DFT results

formula & space group & system & method & specific surface energy [J m-2] \\
\hline
InCuLu(10-10) & P-62m & outermost layer a half-occupied layer of InCuLu, subsurface In & r²SCAN & 1.47 \\